Calculated properties

At the r2SCAN+rVV10 on r2SCAN geometries level, (111) cleavage through a layer of substitutional Ta on Ir sites in Ir (iridium) in No. 225 (Ta areal density 3.91 nm⁻², i.e. 1 per 4 in-plane primitive cells, uncharged cell, interlayer spacing 2.22 Å at the cut) (remark: not checked against measurements) shows a change in the work of rigid separation from the pure host value, per tantalum atom of 0.47 eV, a rigid-block cohesive strength estimated at the separation of maximum traction in r2SCAN of 46.0 GPa and a peak traction change Δσ_max/σ_max,0 relative to the pure crystal (estimated at the r²SCAN peak opening) of 2.0 %. At the RPBE on rescaled r2SCAN geometries level, (0001) cleavage through a layer of substitutional Ta on Ru sites in Ru (elemental ruthenium) in No. 194 (Ta areal density 7.9 nm⁻², i.e. 1 per 2 in-plane primitive cells, uncharged cell, interlayer spacing 2.13 Å at the cut) (remark: not checked against measurements) shows a change in the work of rigid separation from the pure host value, per tantalum atom of -0.04 eV, a rigid-block cohesive strength estimated at the separation of maximum traction in r2SCAN of 33.6 GPa and a peak traction change Δσ_max/σ_max,0 relative to the pure crystal (estimated at the r²SCAN peak opening) of -3.7 %.